r²SCAN+SOC gives the (010) facet of Zn3S2Te [Imm2, No. 44] (11.9 Å thin film) an ionization energy of 5.3 eV.
HSE predicts that LaLuNb2O8 [P2] has a computed widest gap in the density of states around EF of 5.027 eV and a computed HOMO-LUMO energy gap ΔEHL of 5.027 eV.
GGA-PBEsol predicts that the (100) facet of RhW [Pmma, No. 51] (11.0 Å thin film) has a vacuum work function of 5.0 eV.
GGA-PBEsol predicts that the (110) facet of distrontium silicide [Pnma, No. 62] (4.3 Å thin film) has an ionization energy of 2.3 eV.
PET-MAD-S 1.6 (machine-learned potential) gives AlLa6Te2 [P-62m, No. 189] a volume per atom of 33 Å³/atom.
DFT-LDA gives a sheet of TaPdF6 [C2/m, No. 12] (2-layer-thick film) a vacuum work function of 6.6 eV.
OFR2 gives Cu2Ag3Co [C2/m, No. 12] (remark: doubtful: it includes the strain energy of another functional's geometry) a formation energy from the elements of 0.2 eV/atom.
r²SCAN+D3(BJ)-ATM predicts that a Ge_S center in orthorhombic silicon disulfide [Ibam, No. 72] (on 1 of 24 sublattice sites) has a substitutional energy of 3.0 eV.